Simulation summary

At the r²SCAN level, monoclinic Zr$_2$SeS$_2$ (space group C2/c) shows a real part of the relative permittivity at 633 nm of -0.16 and an Im(ε) at 633 nm of 6.4. At the r²SCAN level, tetragonal Mg$_2$NiIn$_8$ (space group P4/mmm) shows a real part of the relative permittivity at 633 nm of -34 and an Im(ε) at 633 nm of 24. At the r²SCAN level, orthorhombic Zn$_5$Al$_7$ (space group Pmm2) shows a real part of the relative permittivity at 633 nm of -30 and an Im(ε) at 633 nm of 36. At the r²SCAN level, orthorhombic Mg$_6$Zn$_5$Sn (space group Immm) shows a real part of the relative permittivity at 633 nm of -20 and an Im(ε) at 633 nm of 23. At the r²SCAN level, tetragonal ordered Hf$_{0.5}$ZrTi$_{0.5}$Cu (space group P4mm) shows a real part of the relative permittivity at 633 nm of 0.08 and an Im(ε) at 633 nm of 23. According to r²SCAN, tetragonal Sr$_2$Ag$_4$ZnSn$_3$ (space group P-4m2) has a real part of the relative permittivity at 633 nm of -8.6 and an Im(ε) at 633 nm of 12. At the r²SCAN level, orthorhombic Ti$_4$IrC$_2$ (space group Cmcm) shows a real part of the relative permittivity at 633 nm of 2.6 and an Im(ε) at 633 nm of 19. At the r²SCAN level, Ag2Nb3TeS6 (space group Amm2) shows a real part of the relative permittivity at 633 nm of 13 and an Im(ε) at 633 nm of 9.8.